DFT results

Compound & Case & Method & Remark & Result \\
\hline
a free-standing (111) film of 5 cation layers cut from polar orthorhombic (Pca21) ZrO2 & polar axis c, with 1 HF taken up on each face per 46 Å² cell & r²SCAN+rVV10 & not checked against measurements; it may have no barrier to the lower form; only metastable & projection of the mid-slab polar displacement onto its bulk direction, normalized by the bulk magnitude 66 %; magnitude of the lateral cation–anion polar displacement at the film's mid-thickness 0.190 Å; polar cation shift u_⊥ w.r.t. anions (film center, toward the + face) 0.062 Å \\
a free-standing (11-20) film of 10 cation layers cut from wurtzite (P63mc) ZnO & with 1 × (O replaced by 2 Cl) on each face per 29 Å² cell & r²SCAN+rVV10 & not checked against measurements & projection of the mid-slab polar displacement onto its bulk direction, normalized by the bulk magnitude 101 %; magnitude of the lateral cation–anion polar displacement at the film's mid-thickness 0.632 Å; mid-film cation–anion polar displacement (out-of-plane magnitude) 0.000 Å \\